Computed values

HSE run on Mg3CdSe4 [R-3m], on the lattice of Mg3ZnSe4 finished: calculated minimum vertical band gap = 2.452 eV
r²SCAN run on InIr2Y2 [Immm], +1.5% equibiaxial strain in (100) finished: longest Ir–X distance (X = first-shell neighbor) = 3.399 Å, strain along the (100) plane normal = -1.523 %
GGA-PBEsol run on NiY2Zn [P4/mmm] finished: density of states within about 0.2 eV of the Fermi energy = 0.634 states/eV per atom, Voigt–Reuss–Hill shear modulus = 36.05 GPa, Hill-averaged Young's modulus = 93.87 GPa, elastic constant C11 = 130.9 GPa, elastic constant C12 = 55.69 GPa, elastic constant C13 = 55.43 GPa
N12 run on Hf2SSeSn2 [P4mm] finished: elastic constant C44 = 14.29 GPa, ν_VRH = 0.349, longitudinal sound speed in the polycrystalline material = 4.093 km/s, transverse sound velocity v_t of the polycrystalline aggregate = 1.969 km/s, elastic-constant Debye temperature T_D = 242.5 K